Computed values

silicon (100) surface, initially bare with p(2×2) buckled dimers, with 6.8 × 10¹⁴ S atoms/cm² adsorbed, A = 1.18 nm² per surface cell; r2SCAN+rVV10 (remark: a rebuilt layer, which a real surface needn't reach; this method missed its lab check on level shifts); highest occupied level of the slab's upper half (relative to vacuum): -5.96 eV; lowest unoccupied level of the slab's upper half (relative to vacuum): -4.77 eV
HfZrO4 in Pc, interstitial N, net spin 0 μB at charge +1 and 1 μB at charge 0; HSE06 (remark: the host also self-traps holes; such energies were too low in their lab check); vertical emission energy if radiative (hole capture at charge 0): 0.49 eV
Pca21 HfO2 with S replacing 3.12% of the anions, mechanically free, Hf32O62S2 cell, homogeneous polarization reversal along the pathway through the tetragonal polymorph; r²SCAN (remark: not checked against measurements; the tetragonal structure is distorted); switching barrier: 95.8 meV per formula unit; energy of the reversed state relative to the start, with the dopants left in place: 0.0 meV per formula unit; spontaneous polarization (half the charge switched along c): 57.2 μC/cm²
amorphous Ga-Zn oxide (Ga:Zn = 5:1), O atom (bonded to 2 Ga and 1 Zn; 2.58 Å from the defect) at an O vacancy (charge 0; the missing O was bonded to 3 Ga; nearest metals Ga at 1.4 Å, Ga at 1.6 Å, Ga at 2.0 Å, Ga at 2.8 Å and Zn at 3.1 Å); HSE06 on r2SCAN geometries (remark: such values missed their lab check; a learned potential made the glass); quadrupole coupling C_Q of ¹⁷O: 4.75 MHz
wurtzite AlN in P6_3mc, nearest-neighbor B_Al–Be_Al pair, charge 0, spin 1/2, about C1 symmetry, nucleus: Al with 4 N at 1.86 to 1.96 Å, 1.96 Å from the atom with the most spin; DD-PBE0 on HSE06 geometries; quadrupole coupling eQVzz/h of ²⁷Al: 6.89 MHz; net spin on the atom (in its Voronoi cell): 0.001 electrons
Si (Fd-3m) substitutionally doped with 1.5×10²¹ cm⁻³ Se (3.12 at.%), periodically repeated neutral dopants, lattice constants fixed at the undoped r2SCAN values; r²SCAN (remark: not checked against measurements); calculated change in the band gap from the dopants' lattice strain alone: 0.011 eV
reaction TiCpCl3(g) + Si3H8(g) → TiSi2(s) + CpH(g) + SiCl2(g) + 3 H2(g) + HCl(g); r2SCAN+rVV10//rev-vdW-DF2 (remark: this method missed its lab check, putting depositions too far uphill); electronic reaction energy: 3.06 eV; reaction free energy with each gas at 1 bar (200 °C): 0.70 eV; reaction free energy with each gas at 1 bar (300 °C): 0.25 eV; reaction free energy with each gas at 1 bar (400 °C): -0.19 eV
SiClI2 adsorbed on the Si-terminated Mo5Si3(110) surface; rev-vdW-DF2; shortest bond from adsorbate Si to surface Si: 2.54 Å; shortest bond from adsorbate I to surface Mo: 2.81 Å; Cl-Si bond length within the adsorbate: 2.17 Å; Si-I bond length within the adsorbate: 2.89 Å
corundum (Al2O3), nearest-neighbor Ga_Al–Hf_Al pair, charge 0, spin 1/2, about C3 symmetry, nucleus: Al with 6 O at 1.80 to 2.00 Å, 2.91 Å from the atom with the most spin, mean of 3 alike; HSE06 (remark: this charge is never the stable one); quadrupole coupling eQVzz/h of ²⁷Al: -4.25 MHz; field-gradient asymmetry η: 0.54; net spin on the atom (in its Voronoi cell): -0.001 electrons; net p spin on the atom (in its PAW sphere): -0.001 electrons
AlSb in F-43m, Al knock-on, single 24.8 eV recoil event, 4 Sb nearest neighbours, 144-atom supercell at 0 K, initial velocity ~3° from [-1-1-1] and 68° from the vector to one of those neighbours, aimed to miss the Sb atom 4.6 Å ahead by 2.3 Å; r²SCAN (remark: not checked against measurements); potential energy over the perfect crystal's (at the trajectory's highest frame): 20.85 eV
β-Si3N4(0001) with 6.0 NH2 and 6.0 NH per nm², band of the N-H stretch of weakly hydrogen-bonded NH bonded to Hf and Si (one mode per cell) at the reacting site after the step N-Hf(NH2)(NMe2)2* + NH3 → N-Hf(NH2)2(NMe2)* + HNMe2 (earlier: Hf(NMe2)4 binds at N-H and loses NMe2 as HNMe2, then NH3 replaces the grafted group's NMe2 with NH2, releasing HNMe2), 1.5 nm² cell; r2SCAN+rVV10 (remark: the product may have lower forms); mean length of the stretching bonds: 1.012 Å; Cartesian force constant between the bond's two atoms (along the bond): 41.8 eV/Å²; hydrogen-bond length from H to N: 2.47 Å
(-111) surface of monoclinic HfO2, hydroxylated with 2.3 terminal and 2.3 bridging OH per nm², reaction O-H* + InCl3 → O-InCl2* + HCl (first ligand exchange), lateral cell size 1.31 nm²; r2SCAN+rVV10; zero-point correction to the adsorption energy before reaction: 0.04 eV; zero-point correction to the reaction energy (from the separated reactants to the separated products): -0.10 eV